In-Ga-Zn oxide (amorphous, 5:1:6 metal atomic ratio), Zn atom (bonded to 5 O; to 4 O without the defect; 2.61 Å from the defect) at interstitial H (charge +1; as a hydroxyl; nearest metals Zn at 2.6 Å, Ga at 2.7 Å, Zn at 2.8 Å, Zn at 2.8 Å and In at 2.9 Å) by DFT-r2SCAN (remark: such values missed their lab check; a learned potential made the glass) -> quadrupole coupling C_Q of ⁶⁷Zn -26.7 MHz, field-gradient asymmetry η 0.42
a-InGaZnO4 (low density, 5.24 g/cc), Zn atom (bonded to 5 O; 2.62 Å from the defect) at interstitial H (charge -1; as a hydroxyl; nearest metals Zn at 2.6 Å, In at 2.7 Å, In at 2.7 Å, Ga at 3.0 Å and Ga at 3.3 Å) by LAK on r2SCAN geometries (remark: such values missed their lab check; a learned potential made the glass; metals trap two of the electrons, and in HSE06 such forms are almost never as stable as charge +1; includes a lasting rearrangement of the glass) -> quadrupole coupling C_Q of ⁶⁷Zn -33.7 MHz
In-Ga-Zn oxide (amorphous, 1:3:2 metal atomic ratio), Zn atom (bonded to 4 O at 1.85 to 2.05 Å), pristine structure from quench run 1 by DFT-r2SCAN (remark: such values missed their lab check; a learned potential made the glass) -> quadrupole coupling C_Q of ⁶⁷Zn -27.7 MHz, field-gradient asymmetry η 0.37
In-Ga-Zn oxide (amorphous, 3:1:2 metal atomic ratio), Zn atom (bonded to 4 O at 1.95 to 2.10 Å), pristine structure from quench run 3 by HSE06 on r2SCAN geometries (remark: such values missed their lab check; a learned potential made the glass) -> quadrupole coupling C_Q of ⁶⁷Zn 28.1 MHz